{"formula": "zinc-blende InP", "sg": "F-43m", "case": "Mg on In's site next to O on P's site, charge 0, C3v symmetry, local vibrational mode: the 2nd highest of 4, 2-fold degenerate, in a phonon gap", "xc": "r2SCAN", "remark": "its lab check passed, but had no case like this", "wave number within the harmonic approximation [cm⁻¹]": 257, "harmonic frequency calculated in the 64-atom host supercell with one k-point [cm⁻¹]": 268, "harmonic frequency ω with the defect oxygen atom labeled as ¹⁸O instead of ¹⁶O [cm⁻¹]": 249, "harmonic frequency with ²⁶Mg replacing ²⁴Mg at the defect's Mg site [cm⁻¹]": 257}
{"formula": "zinc-blende GaP", "sg": "F4̄3m, No. 216", "case": "N_P–V_P center, charge +3, Cs symmetry, local vibrational mode: the 2nd highest of 3", "xc": "HSE06 at r2SCAN's lattice", "harmonic frequency calculated in the 64-atom host supercell with one k-point [cm⁻¹]": 487}
{"formula": "α-cristobalite SiO₂(101) with a single-silanol density of 4.9 nm⁻²", "case": "band of the bend of OH bonded to Si (mixed with the Si-O stretch of OH bonded to Si; the 2nd highest in wavenumber of 3 such; one mode per cell) at the reacting site before the step Sn-O-H* + HfCl4 → Sn-O-HfCl3* + HCl (earlier: SnCl4 binds at O-H and loses Cl as HCl, then H2O replaces the grafted group's Cl with OH, releasing HCl (three times)), A_cell = 1.6 nm²", "xc": "rev-vdW-DF2", "remark": "such values missed their lab check in r2SCAN+rVV10", "wave number (harmonic) [cm⁻¹]": 979}
{"formula": "β-Si₃N₄(0001) with surface densities of 6.0 nm⁻² for NH₂ and 6.0 nm⁻² for NH", "case": "band of the antisymmetric C-H stretch of CH2 bonded to C and Si (one mode per cell) at the reacting site after the step N-H* + Si(nPr)(OMe)3 → N-Si(nPr)(OMe)2* + MeOH, A_cell = 1.5 nm²", "xc": "r2SCAN+rVV10", "remark": "such values missed their lab check in r2SCAN+rVV10; the product may have lower forms", "wave number (harmonic) [cm⁻¹]": 3017, "ν_anh (Morse estimate) [cm⁻¹]": 2887, "harmonic freq. (deuterated, H → D) [cm⁻¹]": 2233}
{"formula": "amorphous InGaZnO4 with 6.9 OH per nm²", "case": "loss peak (mostly the Si-H stretch of SiH2 bonded to N and O) in the infrared difference spectrum (after less before, reacting groups only, field normal to the surface, 20 cm-1 line width) of the step O-SiH2(NEt2)* + H2O → O-SiH2(OH)* + HNEt2 (earlier: SiH2(NEt2)2 binds at O-H and loses NEt2 as HNEt2), 1.2 nm² cell", "xc": "r2SCAN+rVV10", "remark": "such values missed their lab check in r2SCAN+rVV10; one small patch, and a learned potential made the glass; the product may have lower forms", "wave number (harmonic) [cm⁻¹]": 2133}
{"formula": "bare Mo(110)", "case": "band of the umbrella of CH3 bonded to three Mo (one mode per cell) at the reacting site after the step AlMe3 → AlMe2* + Me*, 1.1 nm² cell", "xc": "rev-vdW-DF2", "remark": "such values missed their lab check in r2SCAN+rVV10; the product may have lower forms", "wave number (harmonic) [cm⁻¹]": 1215}
{"formula": "mixed adlayer of H₂S, SH and H on sphalerite-structure ZnS(110), formed by adsorbing one molecule per top-layer Zn and dissociating a third of the molecules", "case": "band of the wag of SH2 bonded to Zn (mixed with the rock of SH2 bonded to Zn; the higher in wavenumber of 2 such; one mode per cell) at the reacting site before the step S-H* + HfCl4 → S-HfCl3* + HCl, A_cell = 1.2 nm²", "xc": "PBEsol", "wave number (harmonic) [cm⁻¹]": 647}
{"formula": "ruthenium(0001) carrying a quarter monolayer of oxygen in hcp hollows, (2×2)", "case": "band of the symmetric C-H stretch of CH3 bonded to C (one mode per cell) at the reacting site after the step Pt(MeCp)Me3 → Pt(MeCp)Me2* + Me*, A_cell = 1.0 nm²", "xc": "PBEsol", "remark": "such values missed their lab check in r2SCAN+rVV10; the product may have lower forms", "wave number (harmonic) [cm⁻¹]": 2946}
{"formula": "zinc-blende GaAs", "sg": "F-43m", "case": "Be on Ga's site next to interstitial Li, charge 0, C3v symmetry, local vibrational mode: the 2nd highest of 4, 2-fold degenerate", "xc": "PBEsol at r2SCAN's lattice", "remark": "may depend on the cell's size and k-points", "wave number within the harmonic approximation [cm⁻¹]": 421}
{"formula": "B4 ZnO", "case": "Na_Zn–Si_Zn center, charge +1, C1 symmetry, local vibrational mode: the 2nd highest of 4", "xc": "r2SCAN", "remark": "its lab check passed, but had no case like this", "wave number within the harmonic approximation [cm⁻¹]": 826, "ω_harm (defect ²⁸Si → ³⁰Si) [cm⁻¹]": 814, "harmonic vibrational frequency with ¹⁸O substituted for ¹⁶O at an O site 1.67 Å from the defect Si atom [cm⁻¹]": 810}
{"formula": "bixbyite Y₂O₃", "case": "Hf_Y–Si_Y center, charge -2, C1 symmetry, local vibrational mode: the only one found about its light atoms, mainly a stretch of O-Si", "xc": "r2SCAN", "remark": "its lab check passed, but had no case like this", "wave number within the harmonic approximation [cm⁻¹]": 676, "ω_harm (defect ²⁸Si → ³⁰Si) [cm⁻¹]": 672, "harmonic vibrational frequency with ¹⁸O substituted for ¹⁶O at an O site 1.76 Å from the defect Si atom [cm⁻¹]": 656}
{"formula": "hydroxylated hexagonal La2O3(0001), with 10.0 OH per nm²", "case": "band of the antisymmetric La-O stretch of O bonded to Hf and three La (one mode per cell) at the reacting site after the step O-H* + O-HfCl3* → (O)2HfCl2* + HCl (earlier: HfCl4 binds at O-H and loses Cl as HCl), 1.2 nm² cell", "xc": "rev-vdW-DF2", "remark": "such values missed their lab check in r2SCAN+rVV10; one of several forms of this termination; the product may have lower forms", "wave number (harmonic) [cm⁻¹]": 462}
{"formula": "hydroxylated alpha-Al₂O₃ (0001) carrying 15.3 × 10¹⁴ bridging OH/cm²", "case": "band of the O-H stretch of OH bonded to two Al (one mode per cell) at the reacting site after the step O-SiMe3* + TiCl4 → O-TiCl3* + SiMe3Cl (earlier: SiMe3(NMe2) binds at O-H and loses NMe2 as HNMe2), A_cell = 1.4 nm²", "xc": "rev-vdW-DF2", "remark": "such values missed their lab check in r2SCAN+rVV10; the product may have lower forms", "wave number (harmonic) [cm⁻¹]": 3705}
{"formula": "rhombohedral LaAlO₃", "case": "Hf_Al–N_O center, charge +2, C1 symmetry, local vibrational mode: the only one found about its light atoms", "xc": "r2SCAN", "remark": "its lab check passed, but had no case like this", "wave number within the harmonic approximation [cm⁻¹]": 906, "harmonic wavenumber after ¹⁴N → ¹⁵N isotopic substitution at the defect N atom [cm⁻¹]": 891}
{"formula": "bare GaN(101̄0)", "case": "band of the Hf-Cl stretch of Cl bonded to Hf (one mode per cell) at the reacting site after the step HfCl4 → HfCl3* + Cl*, A_cell = 1.0 nm²", "xc": "PBEsol", "remark": "the product may have lower forms; less sure, as it couples to atoms that were held", "wave number (harmonic) [cm⁻¹]": 394}
{"formula": "(SH + H)/Ge(100)-(2×1) with one pair on every dimer and all pairs oriented alike along the row", "case": "band of the bend of GeH bonded to three Ge (8 modes per cell) at the reacting site before the step S-H* + HfCl4 → S-HfCl3* + HCl, A_cell = 1.3 nm²", "xc": "r2SCAN+rVV10", "mean harmonic wavenumber weighted by IR intensity [cm⁻¹]": 548, "harmonic freq. (deuterated, H → D) [cm⁻¹]": 391}